First-principles data

At the r²SCAN level, the 193Ir Mössbauer spectrum of LaIr4In2Ge4 (I-42m) shows an Ir isomer shift δ (vs. Ir metal) of -0.39 mm/s.
According to r2SCAN+rVV10, 193Ir Mössbauer spectroscopy of triclinic CoIrCl6 (P1) has an Ir isomer shift δ (vs. Ir metal) of -1.20 mm/s.